Aurivillius-phase strontium bismuth tantalate (space group Cmc2₁), Coᵢ by DFT-r2SCAN (remark: this charge state isn't settled) → Co–O nearest-neighbour bond length for charge +2 1.81 Å
orthorhombic lead zirconate, Coᵢ by DFT-r2SCAN → Co–O nearest-neighbour bond length for charge +5 1.80 Å, Co–O nearest-neighbour bond length for charge +3 1.86 Å, Co–O nearest-neighbour bond length for charge +2 1.94 Å, Co–O nearest-neighbour bond length for charge +1 2.10 Å, Co–O nearest-neighbour bond length for charge 0 1.98 Å, Co–O nearest-neighbour bond length for charge -1 1.96 Å
YAG (Y3Al5O12) (space group Ia-3d), Co on Y's site by DD-RSH-CAM → Co–O nearest-neighbour bond length for charge -1 2.18 Å, Co dopant offset from the lattice site at q = -1 0.37 Å